Pnma Bi2S3(100) on P-4m2 Ga2AsP(100) [zincblende (110)] was studied in r2SCAN+rVV10 with HSE06 band edges, where its conduction offset (film less substrate) equals -1.63 eV.
The 193Ir Mössbauer effect in MgIr [C2/m] was studied in r2SCAN, where its quadrupole splitting (Ir) equals 1.90 mm/s, its field gradient Vzz (Ir) equals 11.1 ×10²¹ V/m² and its field gradient's asymmetry (Ir) equals 0.85.
Within r2SCAN + spin-orbit coupling, MnNi₅ [P6̄2m] is found to have an orbital moments (spins along c, Mn) of 0.017 μB and an orbital moments (spins along a, Mn) of 0.016 μB.
N-type carriers in rhombohedral BaCeO₃ was studied in HSE06 + spin-orbit coupling (remark: The electrons are so heavy that they may hop rather than move in bands, which the calculation assumes), where its Seebeck coefficient at 600 K (doping 1e+18 per cm³) equals -846 μV/K, its Seebeck coefficient at 600 K (doping 1e+19 per cm³) equals -648 μV/K, its Seebeck coefficient at 600 K (doping 1e+20 per cm³) equals -450 μV/K and its Seebeck coefficient at 600 K (doping 1e+21 per cm³) equals -253 μV/K.
Within r2SCAN, Sr₃ZnIrO₆ [C2/c] is found to have a sizes of spin moments (with spin-orbit coupling, Ir) of 0.22 μB and a net spin moment (with spin-orbit coupling) of 0.46 μB per formula unit.
An aluminum-for-titanium substitution (Al_Ti) in FeOCl-type TiNBr (μi fixed by the host's decomposition phases) was studied in r2SCAN+rVV10 with HSE06 band edges, where its formation energy with Fermi level at valence band top (charge +3) equals 0.67 eV and its formation energy with Fermi level at valence band top (charge +2) equals 1.40 eV.
Within r2SCAN, ScMgPt₂Al₂ [P3̄m1] is found to have a field gradient Vzz (Pt) of 27.9 ×10²¹ V/m² and a field gradient's asymmetry (Pt) of 0.00.
Within r2SCAN + spin-orbit coupling, Bi2CrSe4Cl [C2/m] is found to have a magnetic anisotropy constant of 0.18 MJ/m³ and a magnetic anisotropy energy of 0.22 meV per magnetic atom.